First-principles data

Q: What does r2SCAN+D4 give for C2N2S in Fmm2?
A: The calculated bandgap is 4.2 eV.

Task: estimate the DFT-r2SCAN result for K2ZnFeO4 in I-4.
Answer: max. atomic moment 2.88 μ_B, magnetisation μ_0M 0.00 T and energy advantage of parallel spin alignment over the best alternative arrangement -14 meV per magnetic atom

Task: estimate the DFT-HSE06 result for Sr2Hf2Ta2O11 in P2_1/m.
Answer: volume per atom 13 Å^3/atom

Q: What does r2SCAN+rVV10 give for Rb2Pt3O8 in Pmma (remark: the magnetic order is undecided)?
A: The magnetic moment per atom is 0.0 μB per atom.

Q: What does DFT-PBE give for SrYPt2 in Cmcm?
A: The volume per atom is 25 Å^3/atom.

Q: What does DFT-r2SCAN give for Fe2CoBeSi2 in I4/mmm?
A: The ΔH_f is -0.3 eV per atom.

Q: What does r2SCAN+rVV10 give for Mo4O9 in P3m1?
A: The magnetic moment per atom is 0.0 μB per atom.

Q: What does r2SCAN+rVV10 give for T-La2CuO4 in I4/mmm?
A: The calculated smallest valence-to-conduction band separation at the same k-point is 0.98 eV.

Q: What does DFT-r2SCAN give for MnV2O6 (manganese metavanadate) in P4_2/mnm?
A: The magnetic moment per atom is 0.6 μB per atom.

Task: estimate the DFT-r2SCAN result for Lu2Au2In in P4_2/mnm.
Answer: theoretical density 12.91 g/cm^3, energy relative to competing phases -14 meV atom⁻¹, E_coh 4.45 eV per atom and DOS(E_F) 0.50 per eV per atom

Q: What does DFT-r2SCAN give for V2NH in I41/amd?
A: The ΔH_f is -0.9 eV per atom.

Q: What does DFT-r2SCAN give for ThOTe (thorium oxytelluride) in P4/nmm?
A: The ΔH_f is -2.9 eV per atom.

Task: estimate the optB86b-vdW result for Na2PdS2 in Cmc21.
Answer: magnetic moment per atom 0.0 μB per atom

Task: estimate the DFT-HSE06 result for Co3Ti3SbTe3 in R3m.
Answer: calculated bandgap 0.6 eV

Task: estimate the DFT-HSE06 result for BaTiF6 (barium hexafluorotitanate) in R-3m.
Answer: calculated bandgap 6.8 eV

Q: What does DFT-r2SCAN give for Ti3Co2Ni4Sn3 in P-3m1?
A: The max. atomic moment is 1.50 μ_B, the magnetisation μ_0M is 0.00 T, the absolute spin polarisation at the Fermi level is 0.0 % and the energy advantage of parallel spin alignment over the best alternative arrangement is -16 meV per magnetic atom.